Simulation summary

Within PBEsol, Ca substituting for Nb (3-fold site) in Ba5Nb4O15 in P-3m1 (1 in 4) (remark: doubtful) is found to have a theoretical maximum gap around the Fermi energy of 1.412 eV. When undoped Ba5Nb4O15 (layered perovskite, P-3m1) is measured, the band gap is 3.85 eV.